Calculated properties

* Cs2La2ZnCdTe6 (Amm2, orthorhombic): SevenNet-l3i5 (machine-learned potential) V/N 41 A^3/atom
* Hg4MgS4Te (Imm2, orthorhombic): PET-MAD-S 1.6 (machine-learned potential) Voigt–Reuss–Hill shear modulus 14.51 GPa, Hill-averaged Young's modulus 39.79 GPa, ν_VRH 0.371, aggregate compressional wave velocity VP 3.266 km/s, S-wave velocity of the polycrystalline material 1.478 km/s, elastic-constant Debye temperature TD 165.2 K
* Sr-Al-Sn compound SrAlSn (P-6m2, hexagonal): PET-OMat-S (machine-learned potential) elastic stiffness constant C44 21.84 GPa, ν_VRH 0.233, aggregate compressional wave velocity VP 4.237 km/s, S-wave velocity of the polycrystalline material 2.500 km/s, elastic-constant Debye temperature TD 265.8 K
* CdZn3SeTe3 (Pmm2, orthorhombic), in the MgZn3SeTe3 lattice: DFT (r2SCAN) lowest q = 0 optical phonon frequency ν_opt (minus sign if imaginary) 44.42 cm-1, mean clamped-ion dielectric constant 7.487, static refractive index n(0) averaged over directions 2.736
* Hf2GaN (Cm): r²SCAN+SOC V/N 15 A^3/atom
* barium strontium zirconium oxide (BaSrZr2O6) (R3, rhombohedral): DFT (LDA) (remark: doubtful: it includes the strain energy of another functional's geometry) E_f -3.6 eV atom⁻¹
* Ta-Cu-Al compound TaCu2Al (Fm-3m, cubic): hybrid DFT (HSE06) (remark: doubtful) DOS within ~0.2 eV of EF 0.345 states/eV per atom
* TiZrSb (I4mm): DFT-PBEsol product of resistivity and electron mean free path, averaged over directions 13.37 10⁻¹⁶ Ω m², basal-plane ρλ 17.40 10⁻¹⁶ Ω m², (ρλ)_c 9.128 10⁻¹⁶ Ω m², ν_VRH 0.277, aggregate compressional wave velocity VP 5.295 km/s, S-wave velocity of the polycrystalline material 2.941 km/s